{"compound": "RhF4 adsorbed on Rh(111)", "method": "detailed balance with unit sticking on optB88-vdW//rev-vdW-DF2", "remark": "the same calculation in rev-vdW-DF2 missed its lab check on binding energies", "common logarithm of the desorption rate coefficient k_des in s⁻¹ at 200 °C": -25.5, "common logarithm of the desorption rate coefficient k_des in s⁻¹ at 300 °C": -18.0, "common logarithm of the desorption rate coefficient k_des in s⁻¹ at 400 °C": -12.8}
{"compound": "MoBr4 adsorbed on Si-terminated tetragonal MoSi2(112)", "method": "detailed balance with unit sticking on rev-vdW-DF2", "remark": "this method missed its lab check on binding energies", "common logarithm of the desorption rate coefficient k_des in s⁻¹ at 200 °C": -13.0, "common logarithm of the desorption rate coefficient k_des in s⁻¹ at 300 °C": -7.7, "common logarithm of the desorption rate coefficient k_des in s⁻¹ at 400 °C": -4.0}
{"compound": "Al(N(CH3)2)(C2H5)2 adsorbed on Al/Sc-terminated Al3Sc(111)", "method": "detailed balance with unit sticking on optB88-vdW//rev-vdW-DF2", "remark": "the same calculation in rev-vdW-DF2 missed its lab check on binding energies", "common logarithm of the desorption rate coefficient k_des in s⁻¹ at 200 °C": -0.4, "common logarithm of the desorption rate coefficient k_des in s⁻¹ at 300 °C": 3.1, "common logarithm of the desorption rate coefficient k_des in s⁻¹ at 400 °C": 5.5}
{"compound": "Co(Me-amd)2 adsorbed on Al/Co-terminated CoAl(110)", "system": "Me-amd: N,N'-dimethylacetamidinate", "method": "detailed balance with unit sticking on r2SCAN+rVV10//rev-vdW-DF2", "remark": "the same calculation in rev-vdW-DF2 missed its lab check on binding energies; may be bound too weakly, as this method favours another spin; the slab's lower magnetic state isn't used", "common logarithm of the desorption rate coefficient k_des in s⁻¹ at 200 °C": -16.3, "common logarithm of the desorption rate coefficient k_des in s⁻¹ at 300 °C": -9.2, "common logarithm of the desorption rate coefficient k_des in s⁻¹ at 400 °C": -4.3}
{"compound": "Si-terminated NbSi₂(101̄2) with an adsorbed Br atom", "method": "detailed balance with unit sticking on optB88-vdW//rev-vdW-DF2", "remark": "the same calculation in rev-vdW-DF2 missed its lab check on binding energies", "common logarithm of the desorption rate coefficient k_des in s⁻¹ at 200 °C": -19.7, "common logarithm of the desorption rate coefficient k_des in s⁻¹ at 300 °C": -13.8, "common logarithm of the desorption rate coefficient k_des in s⁻¹ at 400 °C": -9.6}
{"compound": "SiH₂Cl₂ adsorbate on Mo₃Si(110), Si-terminated", "method": "detailed balance with unit sticking on optB88-vdW//rev-vdW-DF2", "remark": "the same calculation in rev-vdW-DF2 missed its lab check on binding energies; some starts fell apart, so it may be short-lived", "common logarithm of the desorption rate coefficient k_des in s⁻¹ at 200 °C": 2.1, "common logarithm of the desorption rate coefficient k_des in s⁻¹ at 300 °C": 4.7, "common logarithm of the desorption rate coefficient k_des in s⁻¹ at 400 °C": 6.5}
{"compound": "SiHF₃ adsorbate on a Ni/Si-terminated NiSi(010) slab (bulk axes b < a < c)", "method": "detailed balance with unit sticking on optB88-vdW//rev-vdW-DF2", "remark": "the same calculation in rev-vdW-DF2 missed its lab check on binding energies; some starts fell apart, so it may be short-lived", "common logarithm of the desorption rate coefficient k_des in s⁻¹ at 200 °C": 12.2, "common logarithm of the desorption rate coefficient k_des in s⁻¹ at 300 °C": 12.8, "common logarithm of the desorption rate coefficient k_des in s⁻¹ at 400 °C": 13.2}
{"compound": "AlClF₂ adsorbate on Al₃Ta(110), Al-terminated", "method": "detailed balance with unit sticking on RPBE//rev-vdW-DF2", "remark": "the same calculation in rev-vdW-DF2 missed its lab check on binding energies", "common logarithm of the desorption rate coefficient k_des in s⁻¹ at 200 °C": -0.7, "common logarithm of the desorption rate coefficient k_des in s⁻¹ at 300 °C": 2.4, "common logarithm of the desorption rate coefficient k_des in s⁻¹ at 400 °C": 4.5}
{"compound": "SiH2I2 adsorbed on Si-terminated TiSi(210) (axes b < c < a)", "method": "detailed balance with unit sticking on RPBE//rev-vdW-DF2", "remark": "the same calculation in rev-vdW-DF2 missed its lab check on binding energies; some starts fell apart, so it may be short-lived", "common logarithm of the desorption rate coefficient k_des in s⁻¹ at 200 °C": 9.4, "common logarithm of the desorption rate coefficient k_des in s⁻¹ at 300 °C": 10.7, "common logarithm of the desorption rate coefficient k_des in s⁻¹ at 400 °C": 11.6}
{"compound": "SiF₄/Mo(111) adsorption system", "method": "detailed balance with unit sticking on rev-vdW-DF2", "remark": "this method missed its lab check on binding energies", "common logarithm of the desorption rate coefficient k_des in s⁻¹ at 200 °C": 11.9, "common logarithm of the desorption rate coefficient k_des in s⁻¹ at 300 °C": 12.3, "common logarithm of the desorption rate coefficient k_des in s⁻¹ at 400 °C": 12.6}
{"compound": "Hacac adsorbed on Si-terminated CoSi2(111)", "system": "Hacac: acetylacetone (enol)", "method": "detailed balance with unit sticking on rev-vdW-DF2", "remark": "this method missed its lab check on binding energies", "common logarithm of the desorption rate coefficient k_des in s⁻¹ at 200 °C": 10.3, "common logarithm of the desorption rate coefficient k_des in s⁻¹ at 300 °C": 11.8, "common logarithm of the desorption rate coefficient k_des in s⁻¹ at 400 °C": 12.8}
{"compound": "adsorbed F atom on W(110)", "method": "detailed balance with unit sticking on rev-vdW-DF2", "remark": "this method missed its lab check on binding energies", "common logarithm of the desorption rate coefficient k_des in s⁻¹ at 200 °C": -39.2, "common logarithm of the desorption rate coefficient k_des in s⁻¹ at 300 °C": -29.8, "common logarithm of the desorption rate coefficient k_des in s⁻¹ at 400 °C": -23.3}
{"compound": "cyclo[CH2CH2CH2CH2CHCH] adsorbed on Al-terminated γ-TiAl(110)", "method": "detailed balance with unit sticking on r2SCAN+rVV10//rev-vdW-DF2", "remark": "the same calculation in rev-vdW-DF2 missed its lab check on binding energies; the slab's lower magnetic state isn't used", "common logarithm of the desorption rate coefficient k_des in s⁻¹ at 200 °C": 10.2, "common logarithm of the desorption rate coefficient k_des in s⁻¹ at 300 °C": 11.2, "common logarithm of the desorption rate coefficient k_des in s⁻¹ at 400 °C": 11.8}
{"compound": "Si-terminated NiSi₂(111) with an adsorbed Cl atom", "method": "detailed balance with unit sticking on rev-vdW-DF2", "remark": "this method missed its lab check on binding energies", "common logarithm of the desorption rate coefficient k_des in s⁻¹ at 200 °C": -23.5, "common logarithm of the desorption rate coefficient k_des in s⁻¹ at 300 °C": -17.0, "common logarithm of the desorption rate coefficient k_des in s⁻¹ at 400 °C": -12.4}
{"compound": "CH₃CH₂OH/Co(0001) adsorption system", "method": "detailed balance with unit sticking on rev-vdW-DF2", "remark": "this method missed its lab check on binding energies", "common logarithm of the desorption rate coefficient k_des in s⁻¹ at 200 °C": 10.0, "common logarithm of the desorption rate coefficient k_des in s⁻¹ at 300 °C": 11.0, "common logarithm of the desorption rate coefficient k_des in s⁻¹ at 400 °C": 11.7}
{"compound": "cod adsorbed on Ru(0001)", "system": "cod: 1,5-cyclooctadiene", "method": "detailed balance with unit sticking on rev-vdW-DF2", "remark": "this method missed its lab check on binding energies", "common logarithm of the desorption rate coefficient k_des in s⁻¹ at 200 °C": -7.3, "common logarithm of the desorption rate coefficient k_des in s⁻¹ at 300 °C": -2.7, "common logarithm of the desorption rate coefficient k_des in s⁻¹ at 400 °C": 0.5}
{"compound": "SiI₂(CH₃)₂/Cu(111) adsorption system", "method": "detailed balance with unit sticking on r2SCAN+rVV10//rev-vdW-DF2", "remark": "the same calculation in rev-vdW-DF2 missed its lab check on binding energies", "common logarithm of the desorption rate coefficient k_des in s⁻¹ at 200 °C": 6.9, "common logarithm of the desorption rate coefficient k_des in s⁻¹ at 300 °C": 8.5, "common logarithm of the desorption rate coefficient k_des in s⁻¹ at 400 °C": 9.7}
{"compound": "RuCl2(CO)3 adsorbed on Al-terminated RuAl(100)", "method": "detailed balance with unit sticking on rev-vdW-DF2", "remark": "this method missed its lab check on binding energies; some starts fell apart, so it may be short-lived", "common logarithm of the desorption rate coefficient k_des in s⁻¹ at 200 °C": -28.8, "common logarithm of the desorption rate coefficient k_des in s⁻¹ at 300 °C": -20.7, "common logarithm of the desorption rate coefficient k_des in s⁻¹ at 400 °C": -15.0}
{"compound": "cyclo[C(CH₂CH₃)(SiI₃)CHCHCHCH] adsorbed on δ-phase Ni₂Si(100) with Ni termination (axes b < a < c)", "method": "detailed balance with unit sticking on rev-vdW-DF2", "remark": "this method missed its lab check on binding energies", "common logarithm of the desorption rate coefficient k_des in s⁻¹ at 200 °C": -1.4, "common logarithm of the desorption rate coefficient k_des in s⁻¹ at 300 °C": 2.3, "common logarithm of the desorption rate coefficient k_des in s⁻¹ at 400 °C": 4.9}
{"compound": "Al(dmap)I2 adsorbed on Al-terminated θ-CuAl2(001)", "system": "dmap: 1-dimethylamino-2-propoxide", "method": "detailed balance with unit sticking on r2SCAN+rVV10//rev-vdW-DF2", "remark": "the same calculation in rev-vdW-DF2 missed its lab check on binding energies; some starts fell apart, so it may be short-lived", "common logarithm of the desorption rate coefficient k_des in s⁻¹ at 200 °C": -4.1, "common logarithm of the desorption rate coefficient k_des in s⁻¹ at 300 °C": -0.2, "common logarithm of the desorption rate coefficient k_des in s⁻¹ at 400 °C": 2.5}
{"compound": "CpH adsorbed on Si-terminated PtSi(011) (axes b < a < c)", "method": "detailed balance with unit sticking on rev-vdW-DF2", "remark": "this method missed its lab check on binding energies", "common logarithm of the desorption rate coefficient k_des in s⁻¹ at 200 °C": -4.1, "common logarithm of the desorption rate coefficient k_des in s⁻¹ at 300 °C": -0.2, "common logarithm of the desorption rate coefficient k_des in s⁻¹ at 400 °C": 2.5}
{"compound": "c-CH₂CH₂CH₂CH₂CH₂CH₂/Ir(111)", "method": "detailed balance with unit sticking on r2SCAN+rVV10//rev-vdW-DF2", "remark": "the same calculation in rev-vdW-DF2 missed its lab check on binding energies", "common logarithm of the desorption rate coefficient k_des in s⁻¹ at 200 °C": 5.7, "common logarithm of the desorption rate coefficient k_des in s⁻¹ at 300 °C": 7.4, "common logarithm of the desorption rate coefficient k_des in s⁻¹ at 400 °C": 8.6}
{"compound": "surface-bound Al(N(CH₃)₂)3 on RhAl (110), Al/Rh-terminated", "method": "detailed balance with unit sticking on optB88-vdW//rev-vdW-DF2", "remark": "the same calculation in rev-vdW-DF2 missed its lab check on binding energies", "common logarithm of the desorption rate coefficient k_des in s⁻¹ at 200 °C": -10.8, "common logarithm of the desorption rate coefficient k_des in s⁻¹ at 300 °C": -5.6, "common logarithm of the desorption rate coefficient k_des in s⁻¹ at 400 °C": -2.0}
{"compound": "adsorbed SiCl₃N(CH₃)₂ on Si-terminated C54-TiSi₂(111)", "method": "detailed balance with unit sticking on rev-vdW-DF2", "remark": "this method missed its lab check on binding energies", "common logarithm of the desorption rate coefficient k_des in s⁻¹ at 200 °C": 11.2, "common logarithm of the desorption rate coefficient k_des in s⁻¹ at 300 °C": 12.2, "common logarithm of the desorption rate coefficient k_des in s⁻¹ at 400 °C": 12.9}